First-principles data

Compound; Symmetry; Functional; Remark; Energy of formation [eV per atom]
niobium zirconium oxide NbZr₃O₈; Pmm2; PBEsol; doubtful: it includes the strain energy of another functional's geometry; -3.22